Co1 Ir2 Ni3 Pd2 Si4 in Fmm2, no. 42 by r2SCAN -> mean bond length at the Co site for 8-fold coordination 2.362 angstrom
Al7 Co5 Pt2 in P2/m, no. 10 by r2SCAN -> mean bond length at the Co site for 8-fold coordination 2.480 angstrom